compound  symmetry  case  method  result
RbInP<sub>2</sub>Se<sub>6</sub>  #149  element: Rb  PBEsol, harmonic  lowest ω<sub>opt</sub>(Γ) (PBEsol, negative if imaginary) -17 1/cm; PBEsol maximum zone-center phonon frequency without the nonanalytic term 455 1/cm; lowest phonon frequency at cell-doubling q-points (PBEsol, negative if imaginary) -11 1/cm; GGA-PBEsol frequency of the leading phonon instability (negative, 0 if absent) -17 1/cm; PBEsol highest phonon frequency ω<sub>max</sub> 455 1/cm
lanthanum monochloride (LaCl)  #166  -  r2SCAN+rVV10  maximum plasma frequency over all directions 1.22 eV; ratio of the second-smallest to the smallest plasma frequency 4.1